First-principles data

Formula & Space group & Theory & Result \\
\hline
La$_{5}$AuSe$_{4}$ & #71 & r2SCAN+rVV10 & La–Se nearest-neighbor distance 3.02 Å; La–Au nearest-neighbor distance 3.05 Å \\
Sr$_{5}$V$_{2}$N$_{6}$ & #15 & r2SCAN & V–N nearest-neighbor distance 1.80 Å; Sr–N nearest-neighbor distance 2.51 Å \\
SrScMg$_{4}$ & #216 & r2SCAN & smallest magnesium–magnesium separation d$_{min}$ 3.03 Å; Sc–Mg nearest-neighbor distance 3.58 Å; Sr–Mg nearest-neighbor distance 3.59 Å \\
Ag$_{6}$GaSb & #123 & r2SCAN & smallest silver–silver separation d$_{min}$ 2.87 Å; Ag–Ga nearest-neighbor distance 2.87 Å; Ag–Sb nearest-neighbor distance 2.94 Å \\
K$_{3}$Mg$_{2}$HgF$_{9}$ & #164 & r2SCAN & Mg–F nearest-neighbor distance 1.97 Å; Hg–F nearest-neighbor distance 2.26 Å; K–F nearest-neighbor distance 2.88 Å \\
C$_{20}$H$_{25}$NO$_{5}$ & #1 & r2SCAN+rVV10 & C–H nearest-neighbor distance 1.08 Å; C–O nearest-neighbor distance 1.36 Å; smallest carbon–carbon separation d$_{min}$ 1.38 Å; C–N nearest-neighbor distance 1.45 Å \\
B2 TiPt & - & r2SCAN & Ti–Pt nearest-neighbor distance 2.74 Å \\
ordered In$_{0.25}$Ga$_{0.75}$ & #225 & r2SCAN & smallest gallium–gallium separation d$_{min}$ 2.98 Å; In–Ga nearest-neighbor distance 2.98 Å \\